Calculated properties

Formula	System	Theory	Remark	Ground-state Bader charge of Ti [e]	Bader charge on Ti in the core-hole state, including the charge of the hole [e]	Bader electron gain ΔN of the adsorbate in response to core ionization (overestimates the transferred charge)
hydroxylated m-ZrO2(001) slab with 7.5 bridge-bonded OH per nm² of surface	Ti atom (in C9H21O3Ti; bonded to 3 O, and to 3 O of the surface) of the adsorbed product of the step O-H* + Ti(OiPr)4 → O-Ti(OiPr)3* + iPrOH, surface coverage 0.93 nm⁻²	r2SCAN on r2SCAN+rVV10 geometries	the product may have lower forms	2.30	2.08	0.44